Simulation summary

Within r²SCAN, a TaSi2 contact on Si (100), with Be segregated at the interface is found to have an interface energy of 1.57 J/m².
Within r²SCAN, a Lu3Si5 contact on Si (100), with O segregated at the interface is found to have an interface energy of 0.10 J/m².
a TaRu contact on β-Ga2O3 (010) was studied in r²SCAN, where its interface energy equals 0.30 J/m².
Rh on AlGaN2(0001) was studied in r²SCAN, where its interface energy equals 1.10 J/m².
a Cr3Ga contact on O-terminated diamond (111) was studied in r²SCAN, where its interface energy equals -4.13 J/m².
ScGa3 on GaN(0001) was studied in r²SCAN, where its interface energy equals 0.24 J/m².
a Pt2Ge contact on O-terminated diamond (100) was studied in r²SCAN, where its interface energy equals -0.55 J/m².
Within r²SCAN, TaRh3 on c-BN(110) is found to have an interface energy of 3.88 J/m².
a ZrB2 contact on Si (110) was studied in r²SCAN, where its interface energy equals 1.71 J/m².
a Nb3Sn contact on Si (110) was studied in r²SCAN, where its interface energy equals 0.16 J/m².
Within r²SCAN, a PdSn contact on Si (111) is found to have an interface energy of 0.57 J/m².
PtBi2 on InAlP2(110) was studied in r²SCAN, where its interface energy equals 0.68 J/m².